Calculated properties

Calculations on decomposition of adsorbed Mo(CH2CHCH2)(CO)2 to adsorbed Mo(CO)2 and adsorbed CH2CHCH2 on the Mo(321) surface with rev-vdW-DF2 (remark: this method puts whole depositions too far uphill) yield a reaction energy (each species adsorbed separately) of -0.15 eV.

Calculations on an O atom (bonded to 4 In; 2.51 Å from the defect) at an O vacancy holding one H (charge +1; as H on metal; the missing O was bonded to 4 In; nearest metals In at 2.0 Å, In at 2.3 Å, In at 2.4 Å, In at 2.4 Å and In at 3.4 Å) in amorphous 3:1:2 indium-gallium-zinc oxide with HSE06 on r²SCAN geometries (remark: such values missed their lab check; a learned potential made the glass; the structure isn't a minimum in HSE06; includes a lasting rearrangement of the glass) yield a quadrupole coupling C_Q of ¹⁷O of 2.55 MHz.

Calculations on the gas-phase dissociation Hf(NMe2)(OH)2⁺ → Hf(OH)2⁺ + NMe2 with ωB97M-V//ωB97X-D3(BJ) (remark: not checked against measurements) yield a dissociation energy at 0 K of 4.38 eV.

With HSE06 on r²SCAN+rVV10 geometries, we obtain for w-AlN:Sc with Sc at 33.3% of cation sites, filling adjacent (0001) cation layers successively (stress-free, Al32Sc16N48 cell, lowest unconstrained path found for polarization reversal in 48 formula units) a calculated band gap (at the transition state) of 4.28 eV.

Calculations on the reaction CH3CH2NHCH3* → CH3CHNHCH3* + H* on Ru(0001) with rev-vdW-DF2 (remark: not checked against measurements) yield a reaction energy (each species adsorbed separately) of -0.35 eV.

Calculations on atomic P adlayer on Co/Si-terminated CoSi₂(110) (1.21 nm² cell) with RPBE//rev-vdW-DF2 (remark: not checked against measurements; at best metastable in rev-vdW-DF2; lies above a mixture of thinner and denser layers in rev-vdW-DF2) yield a mean formation energy per adsorbate (15.7 per nm², against PH3(g) and H2(g)) of -0.07 eV.

Calculations on the reaction N-H* + MoCl5 → N-MoCl4* + HCl at a full inhibitor layer of hexafluoroacetylacetone (enol) (bound by Hhfac + NH2* → C5HO2F6* + NH3; 1.7 per nm²) on amorphous Si3N4 with 4.3 NH2 and 4.3 NH per nm² (1.16 nm² cell) with HSE06-D3(BJ)//r²SCAN+rVV10 (remark: not checked against measurements; its edge-sharing tetrahedra may be unusually reactive; its electronic state is in doubt; one patch of a glass that a learned potential made; the slab has a lower form) yield an activation barrier (from the adsorbed state) of 1.17 eV.

Calculations on Ag₈Ca₃ (Im3̄m, cubic) (r2SCAN structure) with DFT-PBEsol yield a ballistic conductance per area (across the (001) plane) of 0.343 ×10¹⁵ S/m², a ballistic conductance per area (across the (110) plane) of 0.351 ×10¹⁵ S/m² and a ballistic conductance per area (across the (111) plane) of 0.353 ×10¹⁵ S/m².

With r²SCAN molecular dynamics, we obtain for the recoil ejection of SiCl from the surface of Cl-passivated Si(111) (one Cl per top-layer Si) (kick 25° from the outward normal at a random open azimuth to the group SiCl as a whole, which has 3 Si-Si bonds to the surface and whose Si lies 2.06 Å below the highest atom, 1.15 nm² cell at 0 K) (remark: this method missed its lab check on differences between elements' cohesive energies; the threshold for a recoil of one of its atoms alone could be quite different) a threshold recoil energy of 9.32 eV and a ratio of the threshold recoil energy to the frozen-atom removal energy of 1.52.

With ωB97M-V//PBE0-D3(BJ), we obtain for the gas-phase reaction WO2(NMe2)2 → WO2(NMe2) + NMe2 (remark: not checked against measurements) a bond dissociation enthalpy at 298 K of 361.4 kJ/mol, a Gibbs energy of reaction at 298 K and 1 bar of 302 kJ/mol, a Gibbs energy of reaction at 500 K and 1 bar of 260 kJ/mol and a Gibbs energy of reaction at 700 K and 1 bar of 220 kJ/mol.

Calculations on an I atom (bonded to Hf) of intact adsorbed HfI4 on hydroxylated (1̄11) surface of monoclinic HfO₂ with 2.3 terminal and 2.3 bridging OH groups per nm² (coverage 0.76 per nm²) with HSE06 ΔSCF on r²SCAN+rVV10 geometries (remark: not checked against measurements; at best metastable, as a reacted form is lower; a bond of the surface opens) yield a core-level I 3d5/2 binding-energy shift (relative to I bonded to Hf in gaseous HfI4) of -1.51 eV.

Calculations on a surface Al atom (bonded to 6 Ni and 4 Al, and to F of the adsorbate; 0.1 Å above the adsorbate-free surface's top heavy atom) beside intact adsorbed TiF4 on clean (110)-oriented NiAl surface (coverage 1.08 per nm²) with PBEsol ΔSCF on r²SCAN+rVV10 geometries (remark: its lab check passed, but had no case like this) yield a core-level Al 2p3/2 binding-energy shift (relative to the substrate's own line) of 0.54 eV.

Calculations on the Co(CO)₂(NO)⁺ + H₂O + 2e⁻ channel in electron ionization of gas-phase Co(CO)₂(NO)(OH₂) with ωB97M-V//ωB97X-D3(BJ) (remark: not checked against measurements; spin-contaminated) yield a thermochemical threshold energy at 0 K of 7.80 eV.

With HSE06 on r²SCAN geometries, we obtain for a Zn atom (bonded to 5 O; 2.80 Å from the defect) at interstitial H (charge +1; as a hydroxyl; nearest metals Ga at 2.4 Å, Zn at 2.5 Å, Zn at 2.7 Å, Zn at 2.8 Å and Ga at 2.9 Å) in non-crystalline InGaZnO₄ (remark: such values missed their lab check; a learned potential made the glass; includes a lasting rearrangement of the glass) a quadrupole coupling C_Q of ⁶⁷Zn of -33.0 MHz.

Calculations on an O vacancy occupied by a single H atom in amorphous In-Ga-Zn-O (In:Ga:Zn = 1:4:1) (charge +1, with H bonded to Ga at 1.71 Å, Ga at 1.80 Å, and 2.64 Å from the nearest O) with DFT-r2SCAN (remark: a learned potential made the glass; this method's wavenumbers just missed their lab check) yield a highest harmonic wavenumber of H of 1421 cm-1 and a Bader charge of H of -0.45 e.

With r²SCAN+rVV10//rev-vdW-DF2, we obtain for H₂O adsorbed on Ru/Si-terminated CsCl-type RuSi(110) (remark: the same calculation in rev-vdW-DF2 missed its lab check) an adsorption energy (negative if bound) of -0.56 eV.

With LAK on r²SCAN geometries, we obtain for an O atom (bonded to 3 Ga; 2.88 Å from the defect) at an O vacancy holding one H (charge +1; as H on metal; the missing O was bonded to 3 Ga; nearest metals Ga at 1.8 Å, Ga at 2.0 Å, Ga at 2.3 Å, Ga at 3.1 Å and Ga at 3.2 Å) in non-crystalline Ga₂O₃ (remark: such values missed their lab check; a learned potential made the glass) a quadrupole coupling C_Q of ¹⁷O of 4.69 MHz.

With LAK on r²SCAN geometries, we obtain for an O atom (bonded to 3 In and 1 Zn; 3.91 Å from the defect) at an O vacancy holding one H (charge -1; as H on metal; the missing O was bonded to 2 In and 1 Ga; nearest metals In at 1.7 Å, In at 1.8 Å, In at 2.1 Å, In at 3.0 Å and In at 3.6 Å) in amorphous 4:1:1 indium-gallium-zinc oxide (remark: such values missed their lab check; a learned potential made the glass; it may ionize in a larger cell; metals trap two of the electrons, and in HSE06 such forms are almost never as stable as charge +1) a quadrupole coupling C_Q of ¹⁷O of 2.19 MHz.

With r²SCAN+rVV10, we obtain for CH₂ on clean C54-TiSi₂(001) (coverage 0.64 per nm², intact) (remark: the thin slab distorts; the surface is metastable, as it has a lower form) a shortest bond from adsorbate C to surface Ti of 2.55 Å, a shortest bond from adsorbate C to surface Si of 1.94 Å and a largest change in C-H bond length on adsorption of 0.038 Å.

Calculations on Al(CH₃)₂* on Al/Sc-terminated Al₃Sc(111) precovered with 16.4 Al*/nm² (1.16 nm² cell) with optB88-vdW//rev-vdW-DF2 (remark: the same calculation in rev-vdW-DF2 missed its lab check on clean surfaces; the surface itself rearranges; the layer rearranges into a lower form than its reference; an adsorbed state may be short-lived) yield a formation energy (against Al(s), CH4(g) and H2(g)) of 0.62 eV and a change in adsorption energy from the clean surface (positive if weaker) of 0.47 eV.

Calculations on the reaction Zr(hfac)* + 3 F* → Zr vacancy + ZrF3(hfac)(g) at a top Zr atom (originally bonded to already come out onto the surface, 6.4 Å from its site, and has 6 F) on F-terminated m-ZrO₂(1̄11) (18.0 F nm⁻²) (in a rebuilt form of the surface, 1.33 nm² cell) with RPBE//r²SCAN+rVV10 (remark: not checked against measurements; the surface has many rebuilt forms, and lower ones may exist; the surface is metastable, as it has a lower form) yield a desorption energy of the etch product of -0.09 eV.

Calculations on the etch step (*O)2SiF2 + H2S(g) → (*O)SiF2(SH) + *OH (H2S breaking the Si-O back bond; once the site has reacted with 1 HF) on amorphous SiO2 with 4.1 OH per nm² (at the Si that starts bonded to F at 1.57, F at 1.58, O at 1.60 and O at 1.61 Å, whose 1.61 Å bond breaks, 1.45 nm² cell) with rev-vdW-DF2//r²SCAN+rVV10 (remark: not checked against measurements; one patch of a glass that a learned potential made; one site of one small amorphous model; the surface is metastable, as it has a lower form) yield an adsorption energy before reaction (negative if bound) of -0.39 eV, a reaction energy (from the separated reactants to the product) of 0.23 eV and a reaction energy (from the separated reactants to the product, at the best site found) of 0.12 eV.

With DFT-r2SCAN, we obtain for a Ga atom (neighbours O at 1.96, 1.97, 2.00 and 2.04 Å; H at 1.63 and 1.78 Å; nearest metal Ga at 2.93 Å; 1.63 Å from the defect) at an O vacancy holding two H (charge 0; as two H on metals; the missing O was bonded to 1 In and 2 Ga; nearest metals Ga at 1.8 Å, In at 2.1 Å, Ga at 2.5 Å, Zn at 3.3 Å and Ga at 3.4 Å) in amorphous In-Ga-Zn oxide (In:Ga:Zn = 2:3:1) (remark: not checked against measurements; a learned potential made the glass; with the core hole its sign may differ) an initial-state Ga 1s binding-energy shift (relative to its element's mean in the defect-free film) of -0.28 eV and an initial-state Ga 1s binding-energy shift (relative to the same atom without the defect) of 0.19 eV.

With HSE06 (relaxed in HSE06), we obtain for Cl_i defect in amorphous In-Ga oxide, cation ratio In:Ga = 1:2 (at a site where it rests at charge -1 as a chloride ion, with Cl bonded to Ga at 2.46 Å, Ga at 2.47 Å, In at 2.88 Å, Fermi level at the conduction band minimum, against ½Cl2) (remark: a learned potential made the glass; not checked against measurements; one site in one model; includes a lasting rearrangement of the glass) a formation energy (charge -1) of -0.76 eV.